At the harmonic transition-state theory on optB88-vdW//rev-vdW-DF2 level, the splitting of adsorbed CHNH2 into adsorbed CHNH and one hydrogen adatom on the silicon-terminated (210) face of TiSi (axis lengths b < c < a) (remark: the same calculation in rev-vdW-DF2 missed its lab check on barriers) shows a log10 kf(200 °C) in s⁻¹ of 1.4, a log10 kf(300 °C) in s⁻¹ of 3.5, a log10 kf(400 °C) in s⁻¹ of 5.0 and a log₁₀(k_−1/s⁻¹), reverse step, per site with θ = 1 for each reacting adsorbate, T = 300 °C of 4.6.
At the r2SCAN + T-matrix and Boltzmann transport level, F at the As position (F(As)) in cubic BAs in F-43m (defect charge +1, spin moment 1 μB, off-site F configuration, scattering by free carriers excluded) (remark: this method missed its lab check on dopants that give free carriers; leaves out scattering by the defect's spin or reorientation) shows a lattice contribution to the thermal conductivity at room temperature with 1 × 10¹⁷ defects per cm³ of 1400 W m⁻¹ K⁻¹, a lattice thermal conductivity at room temperature for a defect concentration of 1 × 10¹⁸ cm⁻³ of 1040 W m⁻¹ K⁻¹, a phononic thermal conductivity at room temperature with 1 × 10¹⁹ defects per cubic centimetre of 357 W m⁻¹ K⁻¹ and a κph (T = 300 K, N_def = 1 × 10²⁰ cm⁻³) of 91.9 W m⁻¹ K⁻¹.
At the HSE06 on r2SCAN geometries level, an O atom (neighbours In at 2.18 Å (which has 5 O), In at 2.19 Å (6 O), In at 2.25 Å (5 O), In at 2.42 Å (6 O); 3.49 Å from the defect) at an O vacancy (charge +1; the missing O was bonded to 1 In and 2 Zn; nearest metals Zn at 1.8 Å, In at 2.0 Å, Zn at 2.3 Å, In at 3.1 Å and In at 3.6 Å) in amorphous indium-zinc oxide (5:1 In:Zn) (remark: not checked against measurements; a learned potential made the glass; it may ionize in a larger cell; this form is never the stable one in HSE06) shows a ¹⁷O isotropic hyperfine coupling constant of -36.5 MHz, a smallest-magnitude ¹⁷O A-tensor principal component of -26.8 MHz, a ¹⁷O hyperfine tensor eigenvalue of second-largest magnitude of -26.8 MHz and a ¹⁷O hyperfine coupling Azz (largest-magnitude principal value) of -55.9 MHz.
At the ωB97M-V//ωB97X-D3(BJ) level, gaseous GeCl2(NHMe2) (name: dichloro(dimethylamine)germanium) shows a Ge 4p character of the excess-electron orbital in the fragmented anion of 90 %, a Cl 3p character of the excess-electron orbital in the fragmented anion of 7 % and a square root of the mean-square radius of the fragmented anion's excess-electron orbital of 1.9 Å.